Computed values

Task: estimate the r2SCAN meta-GGA result for U2B2C [R-3m] (remark: the magnetic order is undecided).
Answer: magnetic moment 0.00 Bohr magnetons per atom